Calculated properties

α-Al2O3 in R-3c, N on O's site next to interstitial Cu, charge +1, C1 symmetry by r²SCAN => mean distance from N to 2 Al neighbours (for the defect's N, 80-site cell, one k-point) 1.903 Å, net spin moment 1 μB